Calculations on Fe2O2(TeO3) (space group P21/c) with r²SCAN+U yield a magnetic moment of 0.0 μ_B/atom.
Calculations on the Hf-V-Zn compound HfVZn2 (space group R3m) with r²SCAN (remark: the magnetic order is undecided) yield a magnetic moment of 0.1 μ_B/atom.
Calculations on the V-Fe-Sn compound V3Fe3Sn4 (space group C2/m) with r²SCAN (remark: the magnetic order is undecided) yield a magnetic moment of 0.0 μ_B/atom.
With HSE, we obtain for LiFeSe2 (space group Cm) a magnetic moment of 0.0 μ_B/atom.
With r²SCAN+U+rVV10, we obtain for the cobalt chloride CoCl2 (space group I-42d) a magnetic moment of 0.0 μ_B/atom.
With r²SCAN+U+rVV10, we obtain for the titanium tungsten oxide TiW2O7 (space group Imm2) a magnetic moment of 0.2 μ_B/atom.
With r²SCAN+rVV10, we obtain for LaPtPO (space group C2/m) a magnetic moment of 0.0 μ_B/atom.
With r²SCAN, we obtain for HfIrAl (space group Pnma) a magnetic moment of 0.0 μ_B/atom.
With r²SCAN, we obtain for the magnesium arsenide Mg6As (space group P21/m) a magnetic moment of 0.0 μ_B/atom.
Calculations on Hg6TiV2S6 (space group R-3) with r²SCAN (remark: the magnetic order is undecided) yield a magnetic moment of 0.2 μ_B/atom.
Calculations on Fe8P (space group P63/mmc) with r²SCAN yield a magnetic moment of 2.3 μ_B/atom.
Calculations on the copper niobium oxide Cu3NbO4 (space group I23) with r²SCAN yield a magnetic moment of 0.0 μ_B/atom.
With r²SCAN+rVV10, we obtain for NaInSe2 (space group I41/amd) a magnetic moment of 0.0 μ_B/atom.
Calculations on MgCN2 (space group C2/m) with r²SCAN+rVV10 yield a magnetic moment of 0.0 μ_B/atom.
Calculations on Ca2B6O11 (space group P4bm) with r²SCAN yield a magnetic moment of 0.0 μ_B/atom.
Calculations on Ge2Se5 (space group P2/c) with r²SCAN+rVV10 yield a magnetic moment of 0.0 μ_B/atom.
Calculations on the actinium scandium hafnium oxide AcScHfO5 (space group Pbam) with r²SCAN yield a magnetic moment of 0.0 μ_B/atom.
With r²SCAN, we obtain for Si2O3Se (space group Ima2) a magnetic moment of 0.0 μ_B/atom.
With r²SCAN, we obtain for HfNbC (space group Pmn21) a magnetic moment of 0.0 μ_B/atom.
With r²SCAN, we obtain for the calcium palladium tungsten oxide Ca2PdWO6 (space group P21/c) a magnetic moment of 0.0 μ_B/atom.
With r²SCAN, we obtain for YCoO3 (space group Cc) (remark: the magnetic order is undecided) a magnetic moment of 0.0 μ_B/atom.
With r²SCAN, we obtain for Y7Zn2H10 (space group I4/mmm) a magnetic moment of 0.0 μ_B/atom.
With r²SCAN, we obtain for MgB2C6 (space group F222) a magnetic moment of 0.0 μ_B/atom.
With GGA-PBEsol, we obtain for Ni2Pd5Cu4Au (space group P4/mmm) a magnetic moment of 0.0 μ_B/atom.
With r²SCAN, we obtain for ZnSiO3 (space group I-4m2) a magnetic moment of 0.0 μ_B/atom.
With r²SCAN, we obtain for the La-Mg-Cu compound LaMgCu4 (space group F-43m) a magnetic moment of 0.0 μ_B/atom.
Calculations on GeTeSe4 (space group P1) with r²SCAN+rVV10 yield a magnetic moment of 0.0 μ_B/atom.
With r²SCAN, we obtain for YZr3C2O2 (space group R-3m) a magnetic moment of 0.0 μ_B/atom.
Calculations on the molybdenum oxide MoO (space group P-3m1) with r²SCAN yield a magnetic moment of 0.0 μ_B/atom.
With r²SCAN+rVV10, we obtain for the silver zinc antimonide Ag2ZnSb (space group P-1) a magnetic moment of 0.0 μ_B/atom.
Calculations on Mn3N (space group P6322) with r²SCAN yield a magnetic moment of 0.0 μ_B/atom.
Calculations on the indium silicide In2Si (space group P21/m) with r²SCAN yield a magnetic moment of 0.0 μ_B/atom.